Computed values

formula & space group & functional & magnetic moment per atom [μB/atom] \\
\hline
hexagonal iron selenide & P6$_{3}$/mmc & r²SCAN+rVV10 & 0.0 \\
Cs$_{2}$BaBr$_{4}$ & P-4 & r²SCAN+rVV10 & 0.0 \\